DFT (r2SCAN) predicts that a (110)-oriented RhCo₂Ni₂Al₅ surface (P4/mmm) (slab thickness = 8.1 Å) has a work function of 4.86 eV.